Simulation summary

Formula; Symmetry; Method; net magnetization [Bohr magnetons per atom]
Ge3 Pa4; I-43d; DFT (r2SCAN); 0.54